DFT results

argentous fluoride (P6<sub>3</sub>/mmc, hexagonal) | r²SCAN+rVV10 | G-modulus: 14 GPa | Young's modulus: 39 GPa
B2 K1 La1 Na2 Pd6 (P6/mmm, hexagonal) | DFT-r2SCAN | G-modulus: 21 GPa | Young's modulus: 57 GPa
Al4 Pd1 Ru3 (Pmmm, orthorhombic) | DFT-r2SCAN | G-modulus: 118 GPa | Young's modulus: 298 GPa
Ca2Mg7NiTe9 (R3m) | DFT-HSE06 | computed bandgap energy: 0.70 eV